Task: estimate the AM05 result for Ti3AlCo4 (Im-3m) (remark: doubtful: it includes the strain energy of another functional's geometry).
Answer: ΔH_mix relative to TiCo (Pm-3m) and AlCo (Pm-3m) -34.06 meV atom⁻¹